Simulation summary

Formula, Functional, Remark, Thermodynamic energy threshold E_thr at 0 K [eV]
the gas-phase dissociative electron attachment e⁻ + SiBr(OMe)3 → Si(OMe)3 + Br⁻, r2SCAN-D4//ωB97X-D3(BJ), not checked against measurements, 0.99
the gas-phase ion-pair formation e⁻ + Ti(C5Me5) → Ti⁺ + C5Me5⁻ + e⁻, r2SCAN-D4//ωB97X-D3(BJ), not checked against measurements; a ground state's spin is unsure, 8.78
gas-phase dissociative ionization e⁻ + Ga(C5Me5)Me2 → GaMe2⁺ + C5Me5 + 2 e⁻, PBE0-D3(BJ)//ωB97X-D3(BJ), not checked against measurements, 8.50
the gas-phase dissociative electron attachment e⁻ + Rh(PF3)4 → Rh(PF3)3⁻ + PF3, B2GP-PLYP-D3(BJ)//ωB97X-D3(BJ), not checked against measurements, -2.01